Calculated properties

ordered Ta₀.₅Nb₀.₅W₃ [Cmmm], neutral missing Nb atom (VNb), supercell of 32 atoms; HSE06 hybrid DFT; density of states within about 0.4 eV of the Fermi level: 0.412 states/eV per atom
HgZn4Se2Te3 [R3m], (11-20) surface, 8.5 Å film; HISS; calculated smallest direct gap: 2.504 eV
Cd₆Ru [Fm3̄m]; WC; density of states within about 0.4 eV of the Fermi level: 0.430 states/eV per atom
Bi₂InTe₄ [R3̄m]; SCAN; density of states within about 0.4 eV of the Fermi level: 0.328 states/eV per atom
Mg₂Pd₉W [P4/mmm]; rVV10; density of states within about 0.4 eV of the Fermi level: 0.693 states/eV per atom
TaNbS4 [I41md]; r2SCAN meta-GGA (remark: doubtful: the cell and its end members may not have kept one structure); energy of mixing from NbS2 and TaS2 in the P42/mnm structure: -4.051 meV/atom
O₃VZn [Cmcm]; DD-PBE0; net magnetic moment: 0.20 μB/atom
CuMo₂O₈Y [P1̄]; HSE06 hybrid DFT (remark: doubtful: the cell's symmetry or starting geometry may have kept it from a lower structure); onset of strong absorption (10 per μm): 2.561 eV; reflectance at 589 nm: 22.81 %; refractive index at 589 nm: 2.827; extinction coefficient at 589 nm: 0.047